{"compound": "Hf₂Zr₂CN₃", "space_group": "No. 166", "system": "(0001)-plane biaxial strain: +3%", "method": "DFT-PBE", "calculated bandgap [eV]": 0.00}
{"compound": "Sr₂HfSnO₆", "space_group": "No. 12", "method": "DFT-PBE", "calculated bandgap [eV]": 3.84}
{"compound": "AsP", "system": "ultrathin sheet, in-plane strain: +0.75%, biaxial", "method": "HSE06@PBE", "calculated bandgap [eV]": 1.32}
{"compound": "T′-phase praseodymium cuprate", "system": "under 7.5 GPa", "method": "DFT-PBE", "calculated bandgap [eV]": 0.00}
{"compound": "BaFe2TiO6", "space_group": "R3", "system": "+2% uniaxial strain along [0001]", "method": "HSEsol", "calculated bandgap [eV]": 2.92}
{"compound": "Fe₉Pt₂Pd", "space_group": "No. 123", "method": "DFT (LDA)", "calculated bandgap [eV]": 0.00}
{"compound": "BiSbSTe₂", "space_group": "No. 160", "method": "PBE+D3(BJ)", "calculated bandgap [eV]": 0.18}
{"compound": "ScF3", "space_group": "Pm-3m", "method": "GW (G₀W₀@PBE)", "calculated bandgap [eV]": 10.97}
{"compound": "ordered ZnGe₀.₅Si₀.₅N₂", "space_group": "No. 4", "system": "(001)-plane biaxial strain: +1.5%", "method": "DFT-PBEsol", "calculated bandgap [eV]": 2.48}
{"compound": "SnPtS₄", "system": "ultrathin sheet", "method": "DFT (LDA)", "calculated bandgap [eV]": 1.12}
{"compound": "lanthanum tantalate (LaTaO₄)", "space_group": "No. 13", "method": "TPSS", "calculated bandgap [eV]": 4.12}
{"compound": "HfSi2O6", "space_group": "C222", "system": "-2% uniaxial strain along [010]", "method": "HSE06@PBE", "calculated bandgap [eV]": 6.62}